Co₆MoNb in #123 by r²SCAN → bulk modulus B0 219 GPa